Computed values

Task: estimate the LDA result for AsNS2F6 [No. 12] (external pressure of 1.5 GPa).
Answer: computed E_g 2.29 eV